First-principles data

GGA-PBEsol gives chromium-site cobalt in tetragonal Cr$_2$LaP$_2$ (I4/mmm, no. 139) (on 1 of 10 sublattice sites) a unit-cell parameter a of 3.772 Å, a cell length c of 11.44 Å, an avg. dopant–NN distance (4 neighbors) of 2.227 Å and a change in cell volume per atom of -0.473 %.

r²SCAN predicts that tungsten-site molybdenum in tetragonal Co$_2$Si$_2$W (I4/mmm, no. 139) (on 1 of 5 sublattice sites) has a unit-cell parameter a of 3.514 Å, a cell length c of 9.827 Å, an avg. dopant–NN distance (16 neighbors) of 2.883 Å and a change in cell volume per atom of 0.164 %.